ωB97M-V//ωB97X-D3(BJ) run on gaseous PtO2, name: platinum dioxide (remark: spin-contaminated) finished: Pt 6s AO contribution to the ionized MO (vertical ionization) = 42 %, Pt 5d AO contribution to the ionized MO (vertical ionization) = 36 %, O 2p AO contribution to the ionized MO (vertical ionization) = 18 %, contribution from outside the free atoms' occupied shells to the orbital emptied by vertical ionisation = 4 %, √⟨r²⟩ of the orbital emptied upon vertical ionization = 1.4 Å